With PET-OMat-S+D3(BJ) (machine-learned potential), we obtain for BiSb3Se6 in R3m (biaxially strained by -4.5% in the (0001) plane, cell otherwise fixed) a strain-induced change in total energy of 37.53 meV atom⁻¹ and a direction-averaged in-plane stress σip (positive for tension) of -5.403 GPa. Calculations on BaSrNb2O6 in Fm-3m (+0.5% biaxial strain in the (001) plane) with CHGNet 0.3.0 (machine-learned potential) yield a strain-induced change in total energy of 0.488 meV atom⁻¹ and a direction-averaged in-plane stress σip (positive for tension) of 1.134 GPa. Calculations on Ba2NdSbO6 in R-3 (-3.6% [0001] uniaxial strain) with CHGNet 0.3.0 (machine-learned potential) yield a strain-induced change in total energy of 7.478 meV atom⁻¹ and a uniaxial stress (tension positive) of -4.046 GPa. Calculations on Zr2SiGe in Pmn21 (-3% biaxial strain parallel to (001)) with PET-OMat-S (machine-learned potential) yield a strain-induced change in total energy of 29.38 meV atom⁻¹ and a direction-averaged in-plane stress σip (positive for tension) of -9.050 GPa. Calculations on K2Ag2SeTe in P4mm (+0.8% [001] uniaxial strain) with PBE yield a strain-induced change in total energy of 0.146 meV atom⁻¹ and a uniaxial stress (tension positive) of 0.197 GPa. Calculations on rock-salt aluminum arsenide in Fm-3m (biaxially strained by +3% in the (001) plane, cell otherwise fixed) with GFN1-xTB (tight binding) yield a strain-induced change in total energy of 20.18 meV atom⁻¹ and a direction-averaged in-plane stress σip (positive for tension) of 5.657 GPa. Calculations on a nanosheet of MoSTe (uniaxial strain εxx = +1%, x ∥ shortest lattice vector) with PBEsol+D3(BJ) yield a strain-induced change in total energy of 1.106 meV atom⁻¹ and a uniaxial stress as force per unit width (positive for tension) of 1.125 N/m. With PET-MAD-S 1.6 (machine-learned potential), we obtain for Ta6NbC7 in R-3m (+1% biaxial strain parallel to (0001)) a strain-induced change in total energy of 2.426 meV atom⁻¹ and a direction-averaged in-plane stress σip (positive for tension) of 3.512 GPa.